- spinel GeCu2O4 [I41/amd], Cl substituting for O, 1 in 16: HSE06 calculated largest energy gap near the Fermi level 1.239 eV, calculated gap between the highest occupied and lowest unoccupied levels 0.000 eV
- Ga2Al4AsSb5 [No. 156], Pb_Al (site 2 of 4), 1 of 16 replaced: HSE06 calculated gap between the highest occupied and lowest unoccupied levels 0.000 eV
- In2NP [P3m1], Ge substituting for In (site 2 of 6), 1 in 18: MACE-MPA-0 (machine-learned potential) substitution energy -0.14 eV
- YScCu2O4 [P-3m1]: MACE-MPA-0+D3(BJ) (machine-learned potential) cell volume per atom 14.1 A^3/atom
- V3CoGaSe8 [No. 160]: PBEsol+DMFT largest paramagnetic-state d-shell local moment at long times 0.789 μB, largest equal-time local magnetic moment of any d shell 1.938 μB
- CsAuC2(110) surface [No. 123], 16.7 Å thick film: HSEsol calculated minimum vertical band gap 2.654 eV
- YbNi2P2 [No. 69]: r²SCAN (remark: doubtful) Poisson's ratio (Voigt–Reuss–Hill average) 0.256
- NaPdTl2F6(100) surface [No. 139], 5.9 Å thick film: r²SCAN+SOC (remark: doubtful: it includes the strain energy of another functional's geometry) surface formation energy 0.34 J/m2
- OsTe2 [Pnnm], (010) surface, 12.8 Å film: r²SCAN surface formation energy 1.15 J/m2
- ZrPd2Cu(100) surface [No. 59], 9.1 Å thick film: HISS+SOC (remark: doubtful: it includes the strain energy of another functional's geometry) surface formation energy 1.68 J/m2
- TaPd2Cu [No. 139]: r²SCAN E_form -0.32 eV/atom
- NbRuCu [I4mm], (110) surface, 6.8 Å film: PBEsol+DMFT largest paramagnetic-state d-shell local moment at long times 0.192 μB, largest equal-time local magnetic moment of any d shell 1.769 μB, mass enhancement factor 1.145
- Cu6NbO8 [No. 225], neutral V_Cu, 30-atom supercell: PBEsol+DMFT largest paramagnetic-state d-shell local moment at long times 0.821 μB, largest equal-time local magnetic moment of any d shell 0.933 μB
- PbS2 (lead(IV) sulfide) [No. 58]: HSE06 E_form -0.29 eV/atom
- Ti4CrAlC2 [P-6m2]: r²SCAN magnetic moment per atom 0.28 μB per atom
- Ga6S6Te2Se [No. 12]: rev-vdW-DF2 (remark: doubtful: the cell and its end members may not have kept one structure) energy of mixing ΔE_mix (reference states: Ga2S2Te and Ga2S2Se, both in space group R-3m) 8.592 meV per atom
- auricupride (AuCu3), Sn_Au, 1 of 8 replaced: PBEsol mean density of states in a window of roughly ±0.4 eV centred on E_F 0.292 states/eV per atom
- 6H-zinc sulfide, Rh_Zn (site 2 of 3), 1 of 18 replaced: LDA (remark: doubtful: it includes the strain energy of another functional's geometry) substitution energy 3.08 eV
- ordered LaSe0.5S1.5 [No. 44]: N12 harmonic mean of the directional hole effective masses 0.755 mₑ, energy of mixing ΔE_mix (reference states: LaSe2 and LaS2, both in space group Immm) -20.49 meV per atom
- WSnS4 [No. 12]: r²SCAN+D3(BJ) E_form -0.42 eV/atom
- TaCuAl6 [No. 123], neutral V_Al (next to 8 Al and 4 Cu), 32-atom supercell: PBEsol mean density of states in a window of roughly ±0.4 eV centred on E_F 0.482 states/eV per atom
- Ti5FeN6 [C2/m], neutral Fe-on-Ti antisite (site 3 of 3), 36-atom cell: PBEsol (remark: not the ground state) mean density of states in a window of roughly ±0.4 eV centred on E_F 0.479 states/eV per atom, spin polarization near the Fermi level -4.83 %, total spin moment per cell 13.44 μB, highest spin moment of any atom 3.039 μB
- CsMnBr3 (cesium manganese bromide) [No. 194], (10-10)-oriented surface, 19.6 Å thick film: r²SCAN (remark: not the ground state) highest spin moment of any atom 4.599 μB
- Co3Cu4 [R3m], (11-20) surface, 5.0 Å film: PBEsol vacuum work function 4.53 eV